Computed values

Within LAK on r²SCAN geometries, a Ga atom (bonded to 4 O; 2.79 Å from the defect) at an O vacancy (charge +2; the missing O was bonded to 3 Ga; nearest metals Ga at 1.9 Å, Ga at 2.6 Å, Ga at 2.8 Å, Ga at 3.0 Å and Ga at 3.0 Å) in amorphous Ga-Zn-O with Ga:Zn = 5:1 (remark: such values missed their lab check; a learned potential made the glass; includes a lasting rearrangement of the glass) is found to have a ⁷¹Ga C_Q of 17.9 MHz.